{"formula": "Cs2CdZn2S4", "sg": "C2/m", "xc": "r²SCAN+rVV10", "volume [Å³/atom]": 25.5}
{"formula": "Na3Y2ScSe6", "sg": "C2/m", "xc": "r²SCAN+rVV10", "volume [Å³/atom]": 24.3}
{"formula": "La4Ag3Au2", "sg": "P-3m1", "xc": "r2SCAN", "volume [Å³/atom]": 25.9}
{"formula": "YMnCoB2", "sg": "I-4m2", "xc": "r2SCAN", "volume [Å³/atom]": 12.1}